{"compound": "amorphous InGaZnO4", "system": "O atom (bonded to 2 Ga and 1 Zn; 3.93 Å from the defect) at an O vacancy holding one H (charge +1; as H on metal; the missing O was bonded to 1 Ga and 3 Zn; nearest metals Zn at 1.8 Å, Zn at 1.9 Å, Zn at 2.6 Å, Ga at 3.0 Å and In at 3.4 Å)", "method": "LAK on r2SCAN geometries", "remark": "such values missed their lab check; a learned potential made the glass", "quadrupole coupling C_Q of ¹⁷O [MHz]": 3.27}